Simulation summary

Formula  Space group  System  expt.  Functional  Remark  Enthalpy of formation [eV per atom]
HfTiH$_4$  R$\bar{3}$m  -  -  GGA-PBE  -  -0.5
α-cristobalite SiO$_2$  P4$_1$2$_1$2  -  formation enthalpy -907.8 kJ/mol (alpha cristobalite, 298 K)  SevenNet-0+D3(BJ) (machine-learned potential)  -  -2.9
Sn2SiGe5  P3m1  -  -  r²SCAN  -  0.1
AsN  Cmc2$_1$  -  -  DFT-LDA  -  0.2
SnGeSi  C2/m  -  -  GGA-PBEsol  -  0.1
Sr$_2$SnTiO$_6$  Fm$\bar{3}$m  -  -  RPBE  -  -2.5
NbS$_2$Cl$_2$  C2/m  -  -  DFT-LDA  doubtful: it includes the strain energy of another functional's geometry  -1.3
Na$_2$SnBi$_5$  I4/mmm  -  -  MACE-MPA-0 (machine-learned potential)  -  -0.1
HfTaS₂Te₂  P2/m  two-dimensional (2D) nanosheet, 1L  -  PET-MAD-S 1.6 (machine-learned potential)  doubtful: it includes the strain energy of another functional's geometry  -1.0
SnSi$_3$C$_4$  P$\bar{4}$3m  -  -  MACE-MPA-0+D3(BJ) (machine-learned potential)  -  0.0
In$_2$Ga$_2$Sb$_3$P  Fmm2  -  -  SCAN  doubtful: it includes the strain energy of another functional's geometry  -0.2
LuNi2B2C  I4/mmm  -  -  rev-vdW-DF2  doubtful: it includes the strain energy of another functional's geometry  -0.5
CsTlP$_2$S$_6$  Imm2  -  -  PET-OMat-S (machine-learned potential)  doubtful: it relaxed to a cell whose proportions differ from the given one's by over 8%  -0.5
anti-NiAs-type NbN  -  -  NbN (phase not stated): formation enthalpy -59 kcal/mol (298 K)  WC  doubtful: it includes the strain energy of another functional's geometry  -1.4
InGaAlSb$_3$  Pm  -  -  r²SCAN  -  -0.2
BaSrHfSnO6  I-4  -  -  MACE-MPA-0 (machine-learned potential)  -  -3.0
SrPbHfRuO$_6$  Pmmm  -  -  GGA-PBE  -  -2.2
La$_4$N$_3$H$_3$  P2/m  -  -  GGA-PBEsol  -  -1.1
Hf$_3$Nb$_5$C$_2$N$_6$  Amm2  -  -  PET-MAD-S 1.6 (machine-learned potential)  -  -1.4
TiAl$_2$  Cmcm  -  -  DFT-LDA  doubtful: it includes the strain energy of another functional's geometry  -0.4
tetragonal BaNi$_2$As$_2$  -  -  -  GGA-PBEsol  -  -0.7
ZrSnSe$_4$  P2/m  2D slab, 1L  -  PET-OMAD-S (machine-learned potential)  doubtful: it includes the strain energy of another functional's geometry  -0.8
ZrSi$_2$O$_6$  C222  -  -  GGA-PBEsol  -  -3.0
Ga$_2$AlAs$_3$  P3m1  -  -  PBE+D3(BJ)  doubtful: it includes the strain energy of another functional's geometry  -0.3
TiWSi$_4$  F222  -  -  GGA-PBE  doubtful: it includes the strain energy of another functional's geometry  -0.4
Hf$_3$SSe$_5$  Cm  -  -  rev-vdW-DF2  doubtful: it includes the strain energy of another functional's geometry  -1.5
MgZnHg2Te4  I-4  -  -  GGA-PBEsol  -  -0.4
Cd$_5$S$_4$Te  I$\bar{4}$m2  -  -  AM05  -  -0.5
HfZrGeSiO$_8$  I$\bar{4}$  -  -  GGA-PBE  -  -2.8
W5Au3  Im-3m  -  -  GGA-PBE  -  0.6
Cu$_2$In$_2$SSe$_3$  C2  -  -  PET-MAD-S 1.6 (machine-learned potential)  -  -0.6
GaAlNAs  P3m1  -  -  GGA-PBEsol  -  -0.4